First-principles data

Q: What does GGA-PBEsol give for a (100)-oriented surface of tetragonal rubidium copper trichloride (RbCuCl3) (I4/mcm) (thickness t = 14.1 Å)?
A: The E_surf is 0.13 J m-2.

Q: What does HISS+SOC give for the (110) surface of AuBi (Fm-3m) (10.3 Å film) (remark: doubtful: it includes the strain energy of another functional's geometry)?
A: The E_surf is 0.52 J m-2.

Task: estimate the PET-OMat-S (machine-learned potential) result for a (10-10)-oriented hexagonal Ga3NiRh2Zr3 surface (P-62m) (thickness t = 12.3 Å).
Answer: E_surf 1.73 J m-2

Task: estimate the HISS result for a (010)-oriented α-hafnium diantimonide surface (thickness t = 18.7 Å) (remark: doubtful: it includes the strain energy of another functional's geometry).
Answer: E_surf 0.97 J m-2

Q: What does GGA-PBEsol give for a (010)-oriented surface of orthorhombic uranium monosilicide (USi) (Pnma) (thickness t = 3.5 Å)?
A: The E_surf is 1.36 J m-2.

Q: What does vdW-DF-cx give for a (110)-oriented cubic BaMg3 surface (Fm-3m) (thickness t = 11.0 Å) (remark: doubtful: it includes the strain energy of another functional's geometry)?
A: The E_surf is 0.84 J m-2.

Q: What does r²SCAN give for the (100) surface of CrIr (Cmmm) (11.4 Å film) (remark: doubtful)?
A: The E_surf is 2.12 J m-2.

Q: What does GGA-PBEsol give for a (11-20)-oriented trigonal Al3CuY2 surface (P3m1) (thickness t = 6.6 Å)?
A: The E_surf is 1.41 J m-2.

Task: estimate the HISS result for a (10-10)-oriented trigonal Al3Rh2 surface (P-3m1) (thickness t = 10.8 Å) (remark: doubtful: it includes the strain energy of another functional's geometry).
Answer: E_surf 2.06 J m-2

Q: What does GGA-PBEsol give for the (101) surface of CaAgF4 (I41/a) (9.9 Å film) (remark: doubtful: the cells may differ in a second way, such as a distortion that only some of them made, so their differences needn't come from the stated change)?
A: The E_surf is 0.11 J m-2.

Q: What does HSE give for a (001)-oriented tetragonal BCrZr surface (P4/nmm) (thickness t = 6.7 Å) (remark: doubtful: it includes the strain energy of another functional's geometry)?
A: The E_surf is 1.85 J m-2.

Q: What does vdW-DF-C09 give for a (010)-oriented orthorhombic Au4CuGa surface (Cmmm) (thickness t = 21.7 Å) (remark: doubtful: it includes the strain energy of another functional's geometry)?
A: The E_surf is 1.33 J m-2.